Simulation summary

1. MnCuGa [Imma]: DFT-r2SCAN E_form -0.16 eV per atom
2. HgGeS [P21/m]: r²SCAN+rVV10 E_form -0.12 eV per atom
3. ScTe (scandium monotelluride) [P6₃/mmc]: DFT-r2SCAN E_form -1.32 eV per atom
4. MnFeGa [Pnma]: DFT-r2SCAN E_form -0.16 eV per atom
5. Sc₂ZnN [Cmcm]: DFT-r2SCAN E_form -1.24 eV per atom
6. Sc₄Rh₇Ge₆ [Im-3m]: DFT-r2SCAN E_form -0.98 eV per atom
7. Sn2Te3 [R-3m]: r²SCAN+rVV10 E_form -0.23 eV per atom
8. Ti₃Zn₂Al₂ [I4/mmm]: DFT-r2SCAN E_form -0.35 eV per atom
9. K₂GeOS₂ [C2/m]: DFT-r2SCAN E_form -1.40 eV per atom
10. Na₃Mg₂Ga₉ [Immm]: DFT-r2SCAN E_form -0.19 eV per atom
11. orthorhombic barium fluoride [Pnma]: DFT-r2SCAN E_form -4.16 eV per atom [experiment: BaF2 (Fm-3m): formation enthalpy -1207.1 kJ/mol (298 K)]
12. KRhCd₃ [Imma]: DFT-r2SCAN E_form -0.13 eV per atom
13. double perovskite barium nickel tungstate: r²SCAN+U E_form -2.62 eV per atom
14. CaSi₆N₈ [Imm2]: DFT-r2SCAN E_form -1.26 eV per atom
15. K₂Zn₃F₈ [C2/m]: DFT-r2SCAN E_form -2.73 eV per atom
16. YAsTe [Pnma]: DFT-r2SCAN E_form -1.36 eV per atom
17. Y2ZrMoO8 [I-4]: DFT-r2SCAN E_form -3.33 eV per atom
18. MgScO(BO₃) [Pmc2₁]: DFT-r2SCAN E_form -3.20 eV per atom
19. FeB-type LaCu, without spin polarization: DFT-r2SCAN E_form -0.16 eV per atom
20. CuAuSn [I4/mmm]: r²SCAN+rVV10 E_form -0.08 eV per atom
21. GeO (germanium monoxide) [P2₁2₁2₁]: DFT-r2SCAN E_form -1.17 eV per atom [experiment: GeO (phase not stated): formation enthalpy -1.36 eV/atom (298.15 K, brown form)]
22. AgMg₂InTe₄ [I-42m]: r²SCAN+rVV10 E_form -0.67 eV per atom
23. CaPbF6 [Fm-3m]: DFT-r2SCAN E_form -2.90 eV per atom
24. LiScSn [P4/nmm]: DFT-r2SCAN E_form -0.58 eV per atom